Simulation summary

## ZrCuB in Cmcm, #63
r2SCAN meta-GGA results
average Bader volume per Zr atom: 12.8 Å^3
average Bader volume per Cu atom: 15.0 Å^3
average Bader volume per B atom: 10.7 Å^3

## SrBe2AsP in I4mm, #107
r2SCAN meta-GGA results
average Bader volume per Sr atom: 18.8 Å^3
average Bader volume per Be atom: 2.4 Å^3
average Bader volume per As atom: 33.1 Å^3
average Bader volume per P atom: 31.6 Å^3

## Sr10Cu5WMo4O30 in C2/m, #12
r2SCAN+U results
average Bader volume per Sr atom: 15.8 Å^3
average Bader volume per Cu atom: 8.7 Å^3
average Bader volume per W atom: 8.3 Å^3
average Bader volume per Mo atom: 8.2 Å^3
average Bader volume per O atom: 12.5 Å^3

## K3SmGa3B12S12I in P6322, #182
r2SCAN meta-GGA results
average Bader volume per K atom: 24.2 Å^3
average Bader volume per Sm atom: 18.8 Å^3
average Bader volume per Ga atom: 12.5 Å^3
average Bader volume per B atom: 5.8 Å^3
average Bader volume per S atom: 31.6 Å^3
average Bader volume per I atom: 66.1 Å^3

## Ba3Zn3Ga2 in Cmcm, #63
r2SCAN meta-GGA results
average Bader volume per Ba atom: 31.5 Å^3
average Bader volume per Zn atom: 28.0 Å^3
average Bader volume per Ga atom: 27.1 Å^3

## C22H10Cl4N2 in P-1, #2
r2SCAN+rVV10 results
average Bader volume per C atom: 9.8 Å^3
average Bader volume per H atom: 6.9 Å^3
average Bader volume per N atom: 24.9 Å^3
average Bader volume per Cl atom: 29.0 Å^3

## brookite TiO2
r2SCAN meta-GGA results
average Bader volume per Ti atom: 6.9 Å^3
average Bader volume per O atom: 12.6 Å^3

## YPtCuSn2 in I-4m2, #119
r2SCAN meta-GGA results
average Bader volume per Y atom: 17.9 Å^3
average Bader volume per Pt atom: 25.4 Å^3
average Bader volume per Cu atom: 15.7 Å^3
average Bader volume per Sn atom: 23.8 Å^3

## ZnHfCl6 in P-31c, #163
r2SCAN+rVV10 results
average Bader volume per Zn atom: 10.2 Å^3
average Bader volume per Hf atom: 11.4 Å^3
average Bader volume per Cl atom: 29.1 Å^3

## CoAsTe in Pbca
r2SCAN meta-GGA results
average Bader volume per Co atom: 11.8 Å^3
average Bader volume per As atom: 18.8 Å^3
average Bader volume per Te atom: 23.9 Å^3

## ZnSb in P-1, #2
r2SCAN+rVV10 results
average Bader volume per Zn atom: 18.0 Å^3
average Bader volume per Sb atom: 33.4 Å^3

## Fe2ZrI8 in C2/m, #12
r2SCAN+U+rVV10 results
average Bader volume per Fe atom: 15.1 Å^3
average Bader volume per Zr atom: 14.3 Å^3
average Bader volume per I atom: 48.0 Å^3

## Hf2Ir5Ga in Pbam, #55
r2SCAN meta-GGA results
average Bader volume per Hf atom: 11.0 Å^3
average Bader volume per Ir atom: 17.9 Å^3
average Bader volume per Ga atom: 11.4 Å^3

## Ca2Cu2US5 in C2/m, #12
r2SCAN meta-GGA results
average Bader volume per Ca atom: 13.9 Å^3
average Bader volume per Cu atom: 13.1 Å^3
average Bader volume per U atom: 19.0 Å^3
average Bader volume per S atom: 26.7 Å^3

## TbCo12B6 in R-3m, #166
r2SCAN meta-GGA results
average Bader volume per Tb atom: 15.8 Å^3
average Bader volume per Co atom: 10.3 Å^3
average Bader volume per B atom: 7.7 Å^3

## LaCoAl4 in Cmcm, #63
r2SCAN meta-GGA results
average Bader volume per La atom: 21.9 Å^3
average Bader volume per Co atom: 27.9 Å^3
average Bader volume per Al atom: 15.1 Å^3

## ScNiRhSi2 in I-4m2, #119
r2SCAN meta-GGA results
average Bader volume per Sc atom: 11.1 Å^3
average Bader volume per Ni atom: 13.2 Å^3
average Bader volume per Rh atom: 19.3 Å^3
average Bader volume per Si atom: 14.5 Å^3

## NiPtCuIn in F-43m, #216
r2SCAN meta-GGA results
average Bader volume per Ni atom: 12.5 Å^3
average Bader volume per Pt atom: 19.5 Å^3
average Bader volume per Cu atom: 11.6 Å^3
average Bader volume per In atom: 14.0 Å^3

## LaAgSnSe3 in P21/m, #11
r2SCAN+rVV10 results
average Bader volume per Ag atom: 19.5 Å^3
average Bader volume per La atom: 22.2 Å^3
average Bader volume per Sn atom: 23.1 Å^3
average Bader volume per Se atom: 31.9 Å^3

## KAgBeCl4 in P21/m
r2SCAN+rVV10 results
average Bader volume per K atom: 20.9 Å^3
average Bader volume per Ag atom: 19.4 Å^3
average Bader volume per Be atom: 1.8 Å^3
average Bader volume per Cl atom: 29.6 Å^3

## LaPdPt2 in R-3m, #166
r2SCAN meta-GGA results
average Bader volume per La atom: 20.1 Å^3
average Bader volume per Pd atom: 17.2 Å^3
average Bader volume per Pt atom: 19.9 Å^3

## CoPtAsO6 in P-31c, #163
r2SCAN+U results
average Bader volume per Co atom: 9.0 Å^3
average Bader volume per Pt atom: 11.9 Å^3
average Bader volume per As atom: 5.9 Å^3
average Bader volume per O atom: 11.0 Å^3

## BaNi2Sc8O15 in Cmc21, #36
r2SCAN+U results
average Bader volume per Ba atom: 24.6 Å^3
average Bader volume per Ni atom: 8.8 Å^3
average Bader volume per Sc atom: 8.3 Å^3
average Bader volume per O atom: 13.6 Å^3

## NbFe4Pt in F-43m, #216
r2SCAN meta-GGA results
average Bader volume per Nb atom: 13.5 Å^3
average Bader volume per Fe atom: 11.4 Å^3
average Bader volume per Pt atom: 19.7 Å^3